First-principles data

melt-quenched amorphous InGaZnO4 (quench rate 270 K/ps), In atom (bonded to 5 O; 3.92 Å from the defect) at an O vacancy (charge +2; the missing O was bonded to 2 In and 2 Zn; nearest metals In at 2.2 Å, In at 2.4 Å, Zn at 2.7 Å, Zn at 2.9 Å and Zn at 3.1 Å) / HSE06 on r2SCAN geometries (remark: such values missed their lab check, which had only other elements; a learned potential made the glass) / ¹¹⁵In NMR quadrupolar coupling parameter C_Q: 235 MHz